Computed values

Compound	Symmetry	System	Functional	Remark	Energy of formation [eV]
smithsonite (ZnCO3)	R-3c	neutral Zn vacancy, 40-atom cell, from the pure elements	PBE+D3	doubtful: it includes the strain energy of another functional's geometry	5.44
LaYAl2O6	R32	neutral La vacancy, 40-atom cell, from the pure elements	PBE	-	12.39
Pt2SnS3Se3	-	neutral S vacancy (site 3 of 3) in a sheet, 27-atom cell, μ_i = μ_i(pure element)	r²SCAN	-	2.32
Cd3Ca	Pm-3m, no. 221	neutral Ca self-interstitial, 32-atom supercell, Cd-rich conditions	r²SCAN	doubtful	-0.74